Simulation summary

When Cu on Mg's site in MgZn3Se4 (P-43m) (an ordered alloy) is calculated with DD-RSH-CAM (remark: this charge state isn't settled), the distance from the Cu atom to its nearest neighbour, Se (charge +1) is 2.43 Å, the displacement of the Cu atom from the lattice site (charge +1) is 0.10 Å, the distance from the Cu atom to its nearest neighbour, Se (charge 0) is 2.47 Å, the displacement of the Cu atom from the lattice site (charge 0) is 0.00 Å, the distance from the Cu atom to its nearest neighbour, Se (charge -1) is 2.45 Å and the displacement of the Cu atom from the lattice site (charge -1) is 0.01 Å. When Sc on Hf's site next to Si on Hf's site in monoclinic HfO2 (P21/c) (charge -2, spin 1/2, about C1 symmetry, nucleus: O with 1 Si at 1.66 Å, 1 Hf at 2.07 Å and 1 Sc at 2.19 Å, 1.66 Å from the atom with the most spin) is calculated with hybrid DFT (HSE06), the net p spin on the atom (in its PAW sphere) is 0.041 electrons. We ran r²SCAN+rVV10 on a palladium dopant on a germanium site in cristobalite-like GeSe2 (I-42d) and found that its distance from the Pd atom to its nearest neighbour, Se (charge -1) is 2.43 Å, its displacement of the Pd atom from the lattice site (charge -1) is 0.33 Å, its distance from the Pd atom to its nearest neighbour, Se (charge -2) is 2.47 Å, its displacement of the Pd atom from the lattice site (charge -2) is 0.03 Å, its distance from the Pd atom to its nearest neighbour, Se (charge -3) is 2.45 Å and its displacement of the Pd atom from the lattice site (charge -3) is 0.60 Å. When an O atom (bonded to 2 Ga and 2 Zn; 2.79 Å from the defect) at interstitial H (charge -1; as H on metal; nearest metals Zn at 1.6 Å, Zn at 1.7 Å, Ga at 2.8 Å, Ga at 3.3 Å and Zn at 3.4 Å) in amorphous Ga-Zn-O with Ga:Zn = 1:1 is calculated with LAK on r²SCAN geometries (remark: such values missed their lab check; a learned potential made the glass; usually not the lowest form at this charge; includes a lasting rearrangement of the glass), the quadrupole coupling C_Q of ¹⁷O is 1.77 MHz. When an O atom (bonded to 4 In; 2.84 Å from the defect) at an O vacancy (charge +2; the missing O was bonded to 3 In and 1 Ga; nearest metals Ga at 2.0 Å, In at 2.3 Å, In at 2.4 Å, In at 2.9 Å and In at 3.5 Å) in amorphous In-Ga-Zn oxide (In:Ga:Zn = 10:1:1) is calculated with DFT (r2SCAN) (remark: such values missed their lab check; a learned potential made the glass; includes a lasting rearrangement of the glass), the quadrupole coupling C_Q of ¹⁷O is 1.71 MHz and the field-gradient asymmetry η is 0.43. When a lone O ad-atom on Rh(100) is calculated with r²SCAN+rVV10 (remark: not checked against measurements; the program warned about an electronic state), the adsorption energy from the free atom (negative if bound) is -5.151 eV. When the reaction Al* + TMEDA(g) → Al(TMEDA)* (TMEDA = tetramethylethylenediamine) at a top Al atom (originally bonded to 5 F) on α-AlF3(11-20) (1.39 nm² cell) is calculated with r²SCAN+rVV10 (remark: not checked against measurements), the reaction energy of the ligand's uptake is -3.15 eV. When the TS of the protolysis SiH(CH3)3(g) + HBr(g) → SiBr(CH3)3(g) + H2(g) (singlet path) is calculated with ωB97X-D3(BJ), the Si-H distance (breaking bond) is 1.79 Å, the Si-H Mayer bond order (breaking bond) is 0.32, the H-Br distance (breaking bond) is 1.99 Å, the H-Br Mayer bond order (breaking bond) is 0.19, the Si-Br distance (forming bond) is 2.82 Å and the Si-Br Mayer bond order (forming bond) is 0.47. When the etch step *GaCl2 + HCl(g) → *GaCl2-Cl + H (on 1 N), where Cl is shared with Ga and Ga (HCl splitting its H-Cl bond) on GaN(0001), with three Cl for every four top Ga atoms (1.05 nm² cell) is calculated with r²SCAN+rVV10 (remark: not checked against measurements; the polar slab has an unscreened field), the adsorption energy before reaction (negative if bound) is -0.20 eV and the reaction energy (from the separated reactants to the product) is 0.78 eV. We ran harmonic transition-state theory on rev-vdW-DF2 on the reaction Ni(CH2CHCH2)(Cp)* → Ni(CH2CHCH)(Cp)* + H* on Ni/Si-terminated NiSi(111) precovered with 1.7 CH2CHCH2 per nm² (1.16 nm² cell) (remark: this method missed its lab check on clean surfaces' barriers; may be too fast, as any rise to the separated fragments isn't counted) and found that its log10 of the forward rate constant in s⁻¹ (200 °C) is 2.8, its log10 of the forward rate constant in s⁻¹ (300 °C) is 4.7, its log10 of the forward rate constant in s⁻¹ (400 °C) is 6.0 and its log10 of the reaction probability per collision from the gas (300 °C, if the layer doesn't block it) is 0.0. When the pre-reactive complex for the protonolysis reaction Ti(CH3)Cl3 + CH3OH → Ti(CH3O)Cl3 + CH4 in the gas phase (singlet) is calculated with PBE0-D3(BJ)//ωB97X-D3(BJ) (remark: not checked against measurements), the enthalpy at 298 K relative to the separated reactants is -40.8 kJ/mol. We ran HSE06-D3(BJ)//r²SCAN+rVV10 on the etch step (*N)2(*NH)Si(OCH3) + HF(g) → (*N)2(*NH)SiF + CH3OH(g) (HF replacing OCH3) on β-Si3N4(0001) with 6.0 × 10¹⁴ NH2/cm² and 6.0 × 10¹⁴ NH/cm² (1.50 nm² cell) (remark: r2SCAN+rVV10 missed its lab check on barriers) and found that its activation barrier (from the adsorbed state) is 2.13 eV.